Calculated properties

crystal & space group & case & functional & calculated band gap [eV] & experimental value \\
\hline
TiNb2RuN4 & #164 & - & DFT-HSE06 & 0.00 & - \\
Cs2Ag2Si3C & #25 & - & DFT-HSE06 & 1.58 & - \\
monoclinic yttrium oxide & - & +2.25% shear deformation between [100] and [010] & vdW-DF2 & 4.11 & unstrained Y2O3 (Ia-3): band gap = 5.6 eV (approximate value) \\
LaZrN2 & R-3m & on the lattice of YZrN2 & rev-vdW-DF2 & 0.00 & - \\
TiCr5 & C2/m & - & HSEsol & 0.00 & - \\
ordered Mg0.5Zn0.5O & #160 & +1.2% biaxial strain parallel to (10-10) & DFT-HSE06 & 3.17 & Mg0.5Zn0.5O (alloy): band gap = 4.5 eV (film, metastable solid solution) \\
ordered Cd0.5Zn0.5Ga3 & #123 & - & DFT-HSE06 & 0.00 & - \\
Au3CuAg2 & #12 & under uniaxial strain of -1.5% in the [010] direction & DFT-r2SCAN & 0.00 & - \\